{"formula": "anti-CdI2-type Ti2O", "sg": "P-3m1", "case": "(10-10) surface, 15.3 Å film", "xc": "DFT (PBEsol)", "density of states within about 0.2 eV of the Fermi level [states/eV per atom]": 0.921}
{"formula": "Si₂Zr", "sg": "No. 63", "xc": "DFT (PBE)", "density of states within about 0.2 eV of the Fermi level [states/eV per atom]": 0.218}
{"formula": "2H-NbS₂", "sg": "No. 194", "case": "nanosheet, 3 monolayers", "xc": "PBE+D3(BJ)", "density of states within about 0.2 eV of the Fermi level [states/eV per atom]": 0.852}
{"formula": "NiAu", "sg": "P4/mmm", "case": "(110) surface, 10.4 Å film", "xc": "DFT (PBE)", "density of states within about 0.2 eV of the Fermi level [states/eV per atom]": 1.396, "spin polarisation near the Fermi level [%]": -67.28, "largest spin moment on one atom [μB]": 0.512}
{"formula": "TiAu2", "sg": "I4/mmm", "case": "(001) surface, 8.5 Å film", "xc": "AM05", "density of states within about 0.2 eV of the Fermi level [states/eV per atom]": 1.187, "spin polarisation near the Fermi level [%]": 8.87, "largest spin moment on one atom [μB]": 0.120}
{"formula": "AgAu", "sg": "No. 166", "case": "(112̄0) slab, 8.8 Å thin film", "xc": "revPBE", "remark": "doubtful", "density of states within about 0.2 eV of the Fermi level [states/eV per atom]": 0.247}
{"formula": "NiPtZn₂", "case": "thin film exposing the (110) face, ~9 Å thick ({101} of the parent tetragonal lattice), outermost Ni replaced by Co", "xc": "DFT (r2SCAN)", "density of states within about 0.2 eV of the Fermi level [states/eV per atom]": 0.320, "spin polarisation near the Fermi level [%]": -9.02, "largest spin moment on one atom [μB]": 1.820}
{"formula": "L12 TiZn3", "sg": "Pm-3m", "case": "(111) surface, 17.8 Å film", "xc": "RPBE", "density of states within about 0.2 eV of the Fermi level [states/eV per atom]": 0.758}
{"formula": "δ-Ni2Al3", "sg": "P-3m1", "case": "(10-10) surface, 10.5 Å film", "xc": "DFT (PBEsol)", "density of states within about 0.2 eV of the Fermi level [states/eV per atom]": 0.432}
{"formula": "ordered Si₁.₅Ge₀.₅C", "sg": "No. 119", "xc": "PBE+D3(BJ)", "density of states within about 0.2 eV of the Fermi level [states/eV per atom]": 0.186}
{"formula": "ordered MoSe₀.₅Te₁.₅", "sg": "No. 6", "case": "nanosheet, layer number N = 1", "xc": "DFT (PBEsol)", "density of states within about 0.2 eV of the Fermi level [states/eV per atom]": 0.317}
{"formula": "In2NP", "sg": "R3m", "xc": "DFT (PBEsol)", "density of states within about 0.2 eV of the Fermi level [states/eV per atom]": 0.128}